VFeB6 (Pmn21) by r²SCAN => mean atomic volume 7.4 Å^3/atom
Be1 O4 Si1 Zn1 (R-3) by r²SCAN => net spin moment 0.00 μB per atom
C16 F48 Ru1 S7 (Cm) by r²SCAN+rVV10 (remark: the magnetic order is undecided) => net spin moment 0.03 μB per atom
6R-TaS2, scheme: MBD-FI, parts: layers by HSE06+TS (on r²SCAN+rVV10's structures) => exfoliation energy per unit area (HSE06+TS-vdW) 36.6 meV/Å^2
Zr5Ge3Te (C2/c), partner: Cu(001), face: (1 0 0) by r²SCAN => r²SCAN adhesion energy per unit area on copper (001) 1.21 J/m², r2SCAN wetting ratio with Cu(001) 0.35, interface energy γ_int with the (001) face of copper from r²SCAN 1.03 J/m²
Ag2CdSiTe2Se2 (C2), (101) surface by r²SCAN+rVV10 => surface formation energy 0.41 J/m²
Hf14 Li7 N18 (C2/m), compare: mixture by RPBE against the same mixture relaxed again => RPBE energy relative to the mixture of competing phases 25 meV atom⁻¹
Nb1 S6 Ta3 (P6_322) by r²SCAN+rVV10 => modulus of rigidity (G) 79 GPa, elastic modulus 193 GPa
Ba3O2(O2) (P63mc) by HSE => theoretical minimum direct band gap 4.13 eV, theoretical SOC-corrected band gap 3.44 eV
Ba1 Gd1 O2 (R-3m), (0001) face by r²SCAN => surface formation energy 0.39 J/m²
ZrRe24Ga4 (I-43m) by r²SCAN, for its lowest face => γ_s 2.44 J/m², workfunction ϕ 4.73 eV
Ag3TaS4 (P-43m) by r²SCAN => net spin moment 0.00 μB per atom
Ge1 H6 Ni1 O6 (R-3) by r²SCAN+U => theoretical band gap 4.34 eV
Hf6 La2 N15 Y5 (Cm) by TASK => theoretical offset of the lowest direct gap above the band gap from the TASK meta-GGA 0.31 eV
O8 W3 Zr1 (P6_3mc) by HSE => theoretical band gap 2.00 eV
two-layer pseudowollastonite (CaSiO3) (C2/c) by HSE => theoretical band gap 6.58 eV